* TlAl(SO4)2 [P-3m1]: r2SCAN meta-GGA average electron effective mass 0.80 mₑ
* CeOI [P4/nmm]: r2SCAN+rVV10 absolute local spin moment on Ce including SOC 0.93 μB, net spin magnetisation including spin-orbit coupling 0.99 μB per formula unit
* SrAg2SnSi [I4mm]: r2SCAN meta-GGA mean Bader basin volume V_Bader of Sr 19.5 Å3, mean Bader basin volume V_Bader of Ag 22.3 Å3, mean Bader basin volume V_Bader of Sn 28.2 Å3, mean Bader basin volume V_Bader of Si 21.7 Å3
* CaGeBi [Cmcm]: r2SCAN+rVV10 density of states at the Fermi energy including spin-orbit interaction 0.38 per eV per atom